First-principles data

## Ba2As2Se5 (Cc)
r2SCAN+rVV10 results
mean energy of the filled selenium 4p states measured from the Fermi level: -2.89 eV

## PuBrCl (P3m1)
r2SCAN+rVV10 results
mean energy of the filled chlorine 3p states measured from the Fermi level: -5.56 eV